Relaxed structures from a DFT study of Sn on Cd's site at the Te core of the 30° Shockley partial in CdTe (F-43m)

They can include metastable forms and reference structures, such as a clean host or a free molecule. Learned potentials proposed many of the starting structures, and made any amorphous part.

The defect in the perfect supercell (Cd287SnTe288, charge +1), relaxed in r2SCAN:
576
Lattice="24.0947 -22.7167 0 24.0947 22.7167 0 0 0 18.5481" pbc="T T T"
Te 24.093 -19.874 0
Cd 26.769 -18.931 0.001
Te 18.739 -16.093 -0.001
Te 26.767 -16.091 0.001
Cd 21.415 -15.146 0
Cd 29.443 -15.145 0.003
Te 13.387 -12.305 -0.001
Te 21.414 -12.305 0
Te 29.431 -12.305 0.005
Cd 16.063 -11.358 0
Cd 24.09 -11.359 0
Cd 32.101 -11.35 0.022
Te 16.064 -8.518 -0.001
Te 24.092 -8.519 -0.001
Te 32.116 -8.514 0.004
Cd 10.711 -7.57 0
Cd 18.74 -7.571 0
Cd 26.768 -7.57 0
Te 10.711 -4.73 0
Te 18.741 -4.73 -0.001
Te 26.773 -4.731 0
Te 34.831 -4.693 0.003
Cd 5.357 -3.784 0.001
Cd 13.387 -3.783 0
Cd 21.418 -3.786 0
Cd 29.45 -3.784 0.003
Te 5.358 -0.944 0
Te 13.388 -0.942 -0.001
Te 21.419 -0.946 -0.001
Te 29.451 -0.944 0
Te 45.513 -0.939 0
Cd 0 0.003 0
Cd 8.035 0.002 0.001
Cd 16.064 0.005 -0.001
Cd 24.097 0 0
Te 8.036 2.843 0
Te 16.064 2.848 -0.002
Te 24.097 2.841 -0.001
Te 32.128 2.841 -0.001
Te 40.157 2.837 0
Cd 10.714 3.79 0.002
Cd 26.775 3.787 0
Cd 34.807 3.782 0.001
Cd 42.833 3.782 -0.001
Te 10.717 6.634 0.004
Te 26.775 6.627 -0.001
Te 34.806 6.624 0
Cd 21.424 7.574 0.002
Cd 29.452 7.574 0
Cd 37.482 7.571 0
Te 29.453 10.414 -0.001
Cd 32.13 11.359 0
Te 24.103 14.202 0.004
Te 32.13 14.199 0
Cd 26.78 15.148 0.002
Te 26.775 17.988 0
Cd 34.771 -7.51 0.063
Cd 16.141 11.35 0.137
Te 16.121 14.23 0.097
Cd 22.753 -18.931 2.319
Te 22.753 -16.091 2.319
Te 30.786 -16.09 2.318
Cd 17.401 -15.147 2.318
Cd 25.429 -15.145 2.32
Te 17.401 -12.306 2.318
Te 25.425 -12.305 2.321
Te 33.466 -12.302 2.319
Cd 12.05 -11.358 2.318
Cd 20.077 -11.358 2.318
Cd 28.098 -11.356 2.326
Te 12.05 -8.518 2.318
Te 20.077 -8.518 2.318
Te 28.102 -8.517 2.321
Te 36.131 -8.523 2.331
Cd 14.726 -7.57 2.318
Cd 22.754 -7.573 2.318
Cd 30.776 -7.566 2.322
Te 6.695 -4.731 2.319
Te 14.726 -4.73 2.318
Te 22.757 -4.733 2.317
Te 30.792 -4.728 2.319
Te 38.803 -4.692 2.297
Cd 9.372 -3.786 2.319
Cd 17.402 -3.783 2.318
Cd 25.434 -3.785 2.319
Cd 33.471 -3.776 2.314
Cd 41.495 -3.797 2.315
Te 1.339 -0.944 2.318
Te 9.372 -0.945 2.319
Te 17.402 -0.942 2.317
Te 25.435 -0.945 2.318
Te 33.464 -0.938 2.319
Te 41.493 -0.949 2.315
Cd 4.016 0 2.318
Cd 12.048 -0.001 2.319
Cd 20.08 0.002 2.316
Cd 28.113 0 2.318
Cd 36.151 -0.02 2.304
Cd 44.166 -0.001 2.318
Te 4.016 2.841 2.318
Te 12.048 2.841 2.32
Te 20.08 2.843 2.313
Te 28.113 2.841 2.318
Te 36.145 2.827 2.314
Te 44.172 2.84 2.319
Cd 6.693 3.785 2.318
Cd 14.722 3.791 2.316
Cd 22.759 3.785 2.318
Cd 30.79 3.786 2.317
Cd 38.818 3.782 2.317
Te 14.719 6.635 2.313
Te 22.761 6.626 2.318
Te 30.79 6.627 2.317
Te 38.819 6.624 2.318
Cd 17.412 7.52 2.33
Cd 9.366 7.574 2.32
Cd 25.439 7.574 2.318
Cd 33.468 7.571 2.318
Te 25.438 10.414 2.317
Te 33.468 10.412 2.317
Cd 12.051 11.35 2.308
Cd 20.114 11.369 2.326
Cd 28.116 11.36 2.318
Te 20.089 14.205 2.322
Te 28.116 14.2 2.32
Cd 30.793 15.145 2.319
Cd 22.767 15.152 2.325
Te 22.754 17.99 2.314
Cd 25.432 18.933 2.317
Cd 38.773 -7.51 2.371
Te 17.454 10.362 2.396
Te 24.095 -19.875 4.637
Cd 26.772 -18.93 4.637
Te 18.739 -16.09 4.637
Te 26.772 -16.089 4.637
Cd 21.416 -15.144 4.638
Cd 29.448 -15.143 4.638
Te 13.387 -12.305 4.636
Te 21.414 -12.303 4.638
Te 29.449 -12.303 4.637
Cd 16.063 -11.358 4.636
Cd 24.089 -11.357 4.64
Cd 32.125 -11.353 4.639
Te 16.063 -8.518 4.636
Te 24.091 -8.517 4.638
Te 32.12 -8.514 4.638
Cd 10.712 -7.572 4.637
Cd 18.739 -7.57 4.636
Cd 26.766 -7.568 4.639
Cd 34.793 -7.562 4.648
Te 10.711 -4.731 4.637
Te 18.74 -4.73 4.636
Te 26.772 -4.729 4.637
Te 34.803 -4.725 4.637
Te 42.836 -4.727 4.639
Cd 5.356 -3.784 4.637
Cd 13.387 -3.786 4.637
Cd 21.418 -3.787 4.636
Cd 29.45 -3.783 4.636
Cd 37.482 -3.776 4.632
Te 5.356 -0.944 4.637
Te 13.387 -0.945 4.637
Te 21.419 -0.947 4.633
Te 29.45 -0.943 4.637
Te 37.48 -0.938 4.639
Te 45.512 -0.943 4.636
Cd -0.001 0.001 4.637
Cd 8.032 0.001 4.637
Cd 16.063 0.002 4.636
Cd 24.097 0 4.636
Cd 32.127 0.004 4.638
Cd 40.161 -0.001 4.633
Te 8.032 2.842 4.637
Te 16.063 2.843 4.634
Te 24.098 2.84 4.635
Te 32.128 2.844 4.637
Te 40.158 2.841 4.637
Cd 10.708 3.788 4.638
Cd 18.746 3.769 4.642
Cd 26.775 3.786 4.636
Cd 34.808 3.781 4.63
Cd 42.834 3.786 4.637
Te 10.71 6.629 4.636
Te 18.754 6.609 4.65
Te 26.776 6.627 4.635
Te 34.806 6.623 4.635
Cd 13.386 7.575 4.639
Cd 21.427 7.571 4.638
Cd 29.454 7.573 4.636
Cd 37.482 7.571 4.636
Te 13.384 10.416 4.636
Te 21.436 10.412 4.645
Te 29.455 10.413 4.635
Cd 24.112 11.362 4.641
Cd 32.132 11.358 4.637
Te 16.065 14.205 4.638
Te 24.103 14.201 4.641
Te 32.131 14.198 4.637
Cd 26.78 15.149 4.638
Cd 18.744 15.155 4.639
Te 26.773 17.988 4.636
Cd 21.419 18.934 4.636
Cd 16.054 11.369 4.657
Cd 22.755 -18.93 6.955
Te 22.756 -16.09 6.955
Te 30.788 -16.089 6.955
Cd 17.401 -15.144 6.955
Cd 25.432 -15.144 6.955
Te 17.399 -12.303 6.955
Te 25.433 -12.304 6.955
Te 33.464 -12.302 6.956
Cd 12.049 -11.359 6.955
Cd 20.075 -11.356 6.955
Cd 28.109 -11.356 6.955
Cd 36.137 -11.35 6.956
Te 12.05 -8.519 6.955
Te 20.076 -8.516 6.955
Te 28.105 -8.517 6.956
Te 36.144 -8.513 6.956
Cd 14.726 -7.573 6.955
Cd 22.752 -7.569 6.956
Cd 30.78 -7.567 6.956
Cd 38.823 -7.562 6.957
Te 6.695 -4.73 6.955
Te 14.725 -4.732 6.955
Te 22.756 -4.729 6.955
Te 30.787 -4.728 6.956
Te 38.814 -4.725 6.957
Cd 9.372 -3.785 6.955
Cd 17.401 -3.785 6.955
Cd 25.434 -3.784 6.956
Cd 33.464 -3.782 6.956
Cd 41.492 -3.782 6.956
Te 1.339 -0.944 6.955
Te 9.371 -0.944 6.955
Te 17.401 -0.944 6.955
Te 25.434 -0.944 6.956
Te 33.464 -0.942 6.956
Te 41.496 -0.943 6.956
Cd 4.015 0.001 6.955
Cd 12.048 0.001 6.955
Cd 20.083 -0.013 6.955
Cd 28.112 0.001 6.956
Cd 36.14 0.006 6.956
Cd 44.173 0 6.956
Te 4.016 2.841 6.955
Te 12.049 2.842 6.955
Te 20.089 2.826 6.955
Te 28.113 2.842 6.955
Te 36.142 2.845 6.956
Te 44.173 2.841 6.955
Cd 6.692 3.787 6.955
Cd 14.726 3.785 6.955
Cd 22.762 3.784 6.955
Cd 30.79 3.788 6.956
Cd 38.821 3.785 6.956
Te 14.726 6.627 6.955
Te 22.765 6.624 6.955
Te 30.79 6.628 6.955
Te 38.819 6.626 6.955
Cd 9.369 7.574 6.956
Cd 17.403 7.57 6.955
Cd 25.442 7.571 6.956
Cd 33.47 7.567 6.956
Te 17.41 10.411 6.956
Te 25.449 10.411 6.955
Te 33.468 10.409 6.955
Cd 20.087 11.363 6.956
Cd 28.124 11.361 6.956
Te 20.082 14.201 6.956
Te 28.118 14.201 6.955
Cd 22.76 15.149 6.956
Cd 30.794 15.147 6.955
Te 22.757 17.988 6.956
Cd 25.434 18.933 6.956
Te 24.095 -19.875 9.274
Cd 26.772 -18.93 9.274
Te 18.739 -16.09 9.273
Te 26.772 -16.089 9.274
Cd 21.416 -15.144 9.273
Cd 29.448 -15.143 9.273
Te 13.387 -12.305 9.274
Te 21.414 -12.303 9.273
Te 29.449 -12.302 9.274
Cd 16.063 -11.358 9.275
Cd 24.09 -11.357 9.271
Cd 32.124 -11.353 9.273
Te 16.063 -8.518 9.275
Te 24.091 -8.517 9.273
Te 32.12 -8.514 9.274
Cd 10.712 -7.572 9.274
Cd 18.739 -7.57 9.275
Cd 26.766 -7.568 9.273
Cd 34.793 -7.561 9.264
Te 10.71 -4.731 9.274
Te 18.74 -4.73 9.274
Te 26.773 -4.729 9.274
Te 34.803 -4.725 9.275
Te 42.835 -4.727 9.274
Cd 5.356 -3.784 9.274
Cd 13.387 -3.786 9.274
Cd 21.418 -3.787 9.276
Cd 29.451 -3.783 9.277
Cd 37.482 -3.776 9.282
Te 5.356 -0.944 9.274
Te 13.387 -0.945 9.273
Te 21.419 -0.947 9.278
Te 29.45 -0.943 9.274
Te 37.48 -0.938 9.273
Te 45.512 -0.943 9.275
Cd -0.001 0.001 9.275
Cd 8.032 0.002 9.274
Cd 16.063 0.002 9.275
Cd 24.096 0 9.275
Cd 32.127 0.004 9.275
Cd 40.161 -0.001 9.28
Te 8.032 2.842 9.274
Te 16.063 2.843 9.276
Te 24.098 2.84 9.275
Te 32.128 2.844 9.274
Te 40.158 2.84 9.274
Cd 10.708 3.789 9.273
Cd 18.747 3.768 9.269
Cd 26.776 3.786 9.275
Cd 34.808 3.78 9.282
Cd 42.834 3.787 9.274
Te 10.71 6.629 9.274
Te 18.755 6.608 9.259
Te 26.776 6.627 9.275
Te 34.806 6.622 9.276
Cd 13.387 7.575 9.271
Cd 21.427 7.571 9.273
Cd 29.454 7.573 9.275
Cd 37.482 7.571 9.275
Te 13.384 10.416 9.275
Te 21.436 10.412 9.266
Te 29.455 10.413 9.276
Cd 16.054 11.368 9.255
Cd 24.112 11.362 9.271
Cd 32.132 11.358 9.274
Te 16.065 14.205 9.274
Te 24.103 14.201 9.27
Te 32.131 14.198 9.274
Cd 26.78 15.149 9.273
Cd 18.744 15.154 9.273
Te 26.773 17.988 9.275
Cd 21.419 18.934 9.276
Cd 38.773 -7.51 11.543
Te 17.454 10.359 11.515
Cd 22.753 -18.931 11.592
Te 22.753 -16.091 11.591
Te 30.786 -16.09 11.592
Cd 17.401 -15.146 11.593
Cd 25.429 -15.145 11.591
Te 17.401 -12.306 11.593
Te 25.425 -12.305 11.59
Te 33.466 -12.302 11.591
Cd 12.05 -11.358 11.593
Cd 20.077 -11.358 11.592
Cd 28.098 -11.356 11.585
Te 12.049 -8.517 11.593
Te 20.077 -8.518 11.593
Te 28.103 -8.517 11.59
Te 36.131 -8.522 11.58
Cd 14.726 -7.57 11.593
Cd 22.754 -7.572 11.593
Cd 30.776 -7.566 11.59
Te 6.695 -4.731 11.592
Te 14.726 -4.73 11.593
Te 22.757 -4.733 11.594
Te 30.793 -4.728 11.593
Te 38.802 -4.693 11.617
Cd 9.372 -3.786 11.592
Cd 17.402 -3.783 11.593
Cd 25.433 -3.785 11.593
Cd 33.472 -3.777 11.6
Cd 41.494 -3.798 11.598
Te 1.339 -0.944 11.593
Te 9.372 -0.945 11.591
Te 17.402 -0.942 11.593
Te 25.435 -0.945 11.594
Te 33.465 -0.938 11.593
Te 41.493 -0.95 11.597
Cd 4.016 0.001 11.593
Cd 12.048 -0.001 11.592
Cd 20.08 0.001 11.595
Cd 28.113 0.001 11.594
Cd 36.152 -0.02 11.609
Cd 44.166 -0.001 11.593
Te 4.016 2.841 11.593
Te 12.048 2.841 11.59
Te 20.08 2.842 11.597
Te 28.113 2.841 11.593
Te 36.146 2.827 11.597
Te 44.172 2.84 11.592
Cd 6.693 3.786 11.593
Cd 14.722 3.791 11.594
Cd 22.759 3.785 11.593
Cd 30.79 3.786 11.595
Cd 38.818 3.782 11.594
Te 14.719 6.634 11.597
Te 22.761 6.626 11.593
Te 30.79 6.627 11.594
Te 38.819 6.624 11.593
Cd 17.412 7.518 11.58
Cd 9.366 7.574 11.591
Cd 25.439 7.574 11.593
Cd 33.468 7.572 11.593
Te 25.438 10.414 11.595
Te 33.468 10.412 11.593
Cd 12.052 11.351 11.604
Cd 20.114 11.368 11.586
Cd 28.116 11.36 11.594
Te 20.089 14.204 11.589
Te 28.116 14.2 11.591
Cd 30.793 15.145 11.592
Cd 22.767 15.151 11.587
Te 22.754 17.989 11.597
Cd 25.432 18.933 11.594
Cd 16.142 11.346 13.774
Te 16.126 14.226 13.81
Te 24.093 -19.874 13.911
Cd 26.769 -18.931 13.91
Te 18.739 -16.093 13.911
Te 26.767 -16.091 13.91
Cd 21.415 -15.146 13.911
Cd 29.443 -15.145 13.908
Te 13.387 -12.305 13.911
Te 21.414 -12.305 13.911
Te 29.431 -12.305 13.905
Cd 16.063 -11.358 13.911
Cd 24.09 -11.359 13.911
Cd 32.101 -11.351 13.889
Te 16.063 -8.517 13.911
Te 24.092 -8.519 13.911
Te 32.116 -8.514 13.908
Cd 10.711 -7.57 13.911
Cd 18.74 -7.57 13.911
Cd 26.768 -7.57 13.911
Cd 34.772 -7.511 13.85
Te 10.711 -4.73 13.911
Te 18.741 -4.73 13.911
Te 26.773 -4.731 13.911
Te 34.832 -4.694 13.911
Te 42.823 -4.694 13.938
Cd 5.357 -3.784 13.91
Cd 13.387 -3.783 13.911
Cd 21.418 -3.786 13.912
Cd 29.45 -3.784 13.91
Te 37.487 -0.975 13.923
Te 5.358 -0.944 13.91
Te 13.388 -0.942 13.911
Te 21.419 -0.946 13.912
Te 29.452 -0.944 13.912
Te 45.513 -0.939 13.911
Cd 0 0.003 13.912
Cd 8.035 0.002 13.91
Cd 16.064 0.006 13.911
Cd 24.097 0 13.912
Cd 32.131 -0.001 13.917
Cd 40.152 -0.005 13.921
Te 8.036 2.843 13.91
Te 16.064 2.848 13.912
Te 24.097 2.841 13.911
Te 32.128 2.841 13.912
Te 40.157 2.837 13.911
Cd 10.713 3.791 13.908
Cd 18.742 3.79 13.917
Cd 26.775 3.787 13.912
Cd 34.807 3.782 13.911
Cd 42.833 3.782 13.913
Te 10.718 6.634 13.907
Te 18.743 6.633 13.92
Te 26.775 6.627 13.912
Te 34.806 6.624 13.911
Cd 13.39 7.603 13.916
Cd 21.424 7.574 13.909
Cd 29.453 7.574 13.912
Cd 37.482 7.571 13.911
Te 21.421 10.414 13.914
Te 29.453 10.414 13.911
Te 13.4 10.454 13.937
Cd 24.101 11.363 13.913
Cd 32.13 11.359 13.912
Te 24.103 14.202 13.907
Te 32.13 14.199 13.911
Cd 26.78 15.149 13.91
Cd 18.814 15.205 13.922
Te 26.775 17.988 13.911
Cd 21.409 18.94 13.915
Cd 37.571 -3.826 14.068
Cd 22.746 -18.938 16.23
Te 22.751 -16.096 16.229
Te 30.767 -16.108 16.229
Cd 17.401 -15.146 16.23
Cd 25.427 -15.148 16.23
Te 33.368 -12.358 16.229
Te 17.401 -12.305 16.229
Te 25.427 -12.307 16.229
Cd 12.049 -11.358 16.23
Cd 20.077 -11.358 16.23
Cd 28.101 -11.358 16.23
Cd 35.978 -11.365 16.23
Te 12.049 -8.518 16.229
Te 20.078 -8.518 16.229
Te 28.107 -8.519 16.23
Te 36.027 -8.49 16.23
Cd 14.726 -7.571 16.23
Cd 22.754 -7.572 16.23
Cd 30.78 -7.565 16.23
Te 38.818 -5.058 16.233
Te 6.696 -4.73 16.229
Te 14.726 -4.73 16.229
Te 22.757 -4.732 16.23
Te 30.786 -4.729 16.23
Cd 9.373 -3.783 16.23
Cd 17.402 -3.783 16.23
Cd 25.434 -3.785 16.23
Cd 33.468 -3.797 16.23
Cd 41.316 -3.825 16.231
Te 41.483 -0.975 16.23
Te 1.338 -0.946 16.23
Te 9.373 -0.942 16.229
Te 17.402 -0.942 16.229
Te 25.435 -0.945 16.23
Te 33.471 -0.949 16.23
Cd 4.014 -0.006 16.23
Cd 12.049 0.006 16.23
Cd 20.081 -0.001 16.23
Cd 28.113 0 16.23
Cd 36.154 -0.005 16.23
Cd 44.154 -0.02 16.23
Te 4.009 2.834 16.229
Te 12.051 2.848 16.229
Te 20.083 2.84 16.23
Te 28.113 2.841 16.23
Te 36.143 2.837 16.23
Te 44.167 2.826 16.229
Cd 6.685 3.77 16.23
Cd 14.726 3.797 16.23
Cd 22.76 3.788 16.23
Cd 30.791 3.787 16.23
Cd 38.82 3.782 16.23
Te 14.726 6.642 16.229
Te 22.759 6.629 16.229
Te 30.79 6.627 16.23
Te 38.82 6.624 16.229
Cd 9.353 7.518 16.229
Cd 17.398 7.602 16.229
Cd 25.438 7.574 16.23
Cd 33.468 7.57 16.23
Te 25.438 10.414 16.229
Te 33.468 10.411 16.229
Te 17.377 10.454 16.229
Cd 20.072 11.35 16.23
Cd 28.116 11.361 16.23
Sn 14.727 13.282 16.228
Te 20.103 14.194 16.23
Te 28.115 14.201 16.229
Cd 30.792 15.147 16.23
Cd 22.778 15.154 16.23
Te 22.757 17.99 16.23
Cd 25.434 18.931 16.23
Cd 37.569 -3.824 18.397
Te 42.822 -4.695 18.522
Te 37.487 -0.974 18.538
Cd 32.131 -0.001 18.543
Cd 40.152 -0.005 18.539
Cd 18.742 3.791 18.542
Te 18.742 6.634 18.537
Cd 13.389 7.603 18.543
Te 21.422 10.415 18.545
Te 13.398 10.453 18.522
Cd 24.102 11.363 18.546
Cd 18.812 15.204 18.539
Cd 21.408 18.94 18.545
